Relaxed structures from a DFT study of these cases:
- Zn in place of one Ti atom in the top plane of the Ti(0001) surface
- Zn in place of one Ti atom 2.2 Å below the Ti(0001) surface
- Zn in place of one Ti atom 4.5 Å below the Ti(0001) surface

They can include metastable forms, forms that only their symmetry keeps from distorting, and reference structures, such as a clean host or a free molecule. Many lattices were held, and may come from another functional. Learned potentials proposed many of the starting structures, and made any amorphous part.

A slab (41 Ti and 1 Zn atoms), relaxed in rev-vdW-DF2 with the first 14 atoms held:
42
Lattice="7.7096 0 0 -3.8548 6.6767 0 0 0 25" pbc="T T F"
Ti 6.058 0.318 5.5
Ti 1.101 1.272 5.5
Ti 3.855 2.225 5.5
Ti -1.101 3.179 5.5
Ti 1.652 4.133 5.5
Ti 4.405 5.087 5.5
Ti -0.551 6.041 5.5
Ti 4.406 0.636 7.805
Ti -0.551 1.59 7.805
Ti 2.203 2.543 7.805
Ti 4.956 3.497 7.805
Ti 0 4.451 7.805
Ti 2.753 5.405 7.805
Ti -2.203 6.359 7.805
Ti 1.104 1.281 10.136
Ti 3.86 2.22 10.136
Ti -1.102 3.18 10.128
Ti -0.56 6.04 10.135
Ti 6.057 0.302 10.153
Ti 1.667 4.142 10.153
Ti 4.391 5.097 10.153
Ti 4.414 0.634 12.424
Ti -0.569 1.58 12.416
Ti 2.201 2.554 12.424
Ti 4.955 3.52 12.415
Ti 0.019 4.443 12.415
Ti -2.21 6.354 12.424
Ti 2.754 5.407 12.537
Ti 1.097 1.276 14.747
Ti 3.86 2.23 14.747
Ti -1.101 3.183 14.744
Ti -0.552 6.038 14.747
Ti 6.062 0.321 14.823
Ti 1.648 4.141 14.822
Ti 4.402 5.085 14.822
Ti 4.383 0.624 16.937
Ti -0.512 1.603 16.918
Ti 2.226 2.534 16.935
Ti 4.946 3.46 16.917
Ti -0.028 4.481 16.918
Ti -2.205 6.386 16.936
Zn 2.753 5.408 17.081

A slab (41 Ti and 1 Zn atoms), relaxed in rev-vdW-DF2 with the first 14 atoms held:
42
Lattice="7.7096 0 0 -3.8548 6.6767 0 0 0 25" pbc="T T F"
Ti 6.058 0.318 5.5
Ti 1.101 1.272 5.5
Ti 3.855 2.225 5.5
Ti -1.101 3.179 5.5
Ti 1.652 4.133 5.5
Ti 4.405 5.087 5.5
Ti -0.551 6.041 5.5
Ti 4.406 0.636 7.805
Ti -0.551 1.59 7.805
Ti 2.203 2.543 7.805
Ti 4.956 3.497 7.805
Ti 0 4.451 7.805
Ti 2.753 5.405 7.805
Ti -2.203 6.359 7.805
Ti 3.849 2.218 10.137
Ti 1.649 4.144 10.135
Ti 4.415 5.086 10.136
Ti 6.054 0.334 10.154
Ti 1.09 1.26 10.153
Ti -1.084 3.175 10.153
Ti -0.551 6.041 10.167
Ti 4.379 0.632 12.429
Ti 2.191 2.571 12.408
Ti 4.938 3.475 12.407
Ti 0.01 4.475 12.428
Ti 2.781 5.402 12.408
Ti -2.188 6.338 12.428
Ti -0.551 1.59 12.454
Zn -0.553 6.039 14.666
Ti 6.026 0.242 14.767
Ti 1.181 1.282 14.766
Ti 3.85 2.212 14.811
Ti -1.153 3.242 14.767
Ti 1.641 4.144 14.809
Ti 4.416 5.089 14.811
Ti -0.552 1.588 16.82
Ti 4.356 0.55 16.893
Ti -0.051 4.534 16.893
Ti -2.107 6.359 16.893
Ti 2.191 2.547 16.981
Ti 4.958 3.487 16.984
Ti 2.758 5.41 16.984

A slab (41 Ti and 1 Zn atoms), relaxed in rev-vdW-DF2 with the first 14 atoms held:
42
Lattice="7.7096 0 0 -3.8548 6.6767 0 0 0 25" pbc="T T F"
Ti 6.058 0.318 5.5
Ti 1.101 1.272 5.5
Ti 3.855 2.225 5.5
Ti -1.101 3.179 5.5
Ti 1.652 4.133 5.5
Ti 4.405 5.087 5.5
Ti -0.551 6.041 5.5
Ti 4.406 0.636 7.805
Ti -0.551 1.59 7.805
Ti 2.203 2.543 7.805
Ti 4.956 3.497 7.805
Ti 0 4.451 7.805
Ti 2.753 5.405 7.805
Ti -2.203 6.359 7.805
Ti 3.818 2.221 10.119
Ti 1.666 4.169 10.118
Ti 4.429 5.059 10.119
Ti -0.551 6.042 10.134
Ti 6.077 0.352 10.155
Ti 1.063 1.273 10.155
Ti -1.081 3.148 10.155
Ti 4.395 0.68 12.406
Ti 2.165 2.576 12.417
Ti 4.948 3.45 12.417
Ti 0.043 4.439 12.406
Ti 2.8 5.423 12.417
Ti -2.236 6.329 12.406
Zn -0.55 1.591 12.452
Ti 6.068 0.346 14.744
Ti 1.07 1.269 14.743
Ti -1.086 3.156 14.743
Ti -0.552 6.042 14.737
Ti 3.809 2.22 14.797
Ti 1.666 4.176 14.796
Ti 4.433 5.053 14.798
Ti 4.413 0.605 16.914
Ti -0.552 1.59 16.908
Ti 2.169 2.544 16.922
Ti 4.972 3.47 16.924
Ti -0.034 4.458 16.913
Ti 2.765 5.433 16.923
Ti -2.182 6.385 16.913
